{"formula": "anatase HfO2", "sg": "I41/amd", "xc": "vdW-DF-C09", "energy difference ΔE with respect to the Pca21 phase [meV atom⁻¹]": 74.11}